Calculated properties

When GaAlN2 (space group P2/m, monoclinic) is calculated with r2SCAN (remark: without LO-TO splitting), the highest Γ-point phonon frequency is 751 cm⁻¹. When InAl2BN4 (space group P-42m, tetragonal) is calculated with PBEsol (remark: without LO-TO splitting), the highest Γ-point phonon frequency is 731 cm⁻¹. We ran PBEsol on SrYAgTe3 (space group Cmcm, orthorhombic) (using the BaYAgTe3 cell parameters) (remark: without LO-TO splitting) and found that its highest Γ-point phonon frequency is 160 cm⁻¹. When NiBiIn4 (space group P4/mmm) is calculated with PET-OMat-S (machine-learned potential) (remark: without LO-TO splitting), the highest Γ-point phonon frequency is 168 cm⁻¹. When Pb2Sn2Se2TeS (space group Cm, monoclinic) (uniaxial [010] strain of +1.6%, laterally clamped) is calculated with PBEsol (remark: doubtful: this method may have relaxed the cell to another structure than the given one; without LO-TO splitting), the highest Γ-point phonon frequency is 161 cm⁻¹. When Nb10SnPb (space group C2/m, monoclinic) is calculated with PET-OMAD-S (machine-learned potential) (remark: without LO-TO splitting), the highest Γ-point phonon frequency is 229 cm⁻¹. When Rb2K2SeS (space group Pmn21, orthorhombic) (-0.5% equibiaxial strain in (010)) is calculated with PBEsol (remark: without LO-TO splitting), the highest Γ-point phonon frequency is 187 cm⁻¹. When MgCdSi2P4 (space group I-4, tetragonal) (+1.2% equibiaxial strain in (001)) is calculated with r2SCAN (remark: without LO-TO splitting), the highest Γ-point phonon frequency is 477 cm⁻¹. We ran SOGGA on Ag2Ga2Se3Te (space group C2, monoclinic) (remark: without LO-TO splitting) and found that its highest Γ-point phonon frequency is 236 cm⁻¹. When BaAuO2 (space group P63/mmc, hexagonal) (applied [0001]–[11-20] shear of +1.12%) is calculated with r2SCAN (remark: without LO-TO splitting), the highest Γ-point phonon frequency is 695 cm⁻¹. When AlB2-type NbB2 (space group P6/mmm, hexagonal) (+1.6% equibiaxial strain in (10-10)) is calculated with r2SCAN (remark: without LO-TO splitting), the highest Γ-point phonon frequency is 805 cm⁻¹. We ran PBEsol on CaSc2B2O7 (space group R32) (at 2 GPa) (remark: without LO-TO splitting) and found that its highest Γ-point phonon frequency is 1244 cm⁻¹.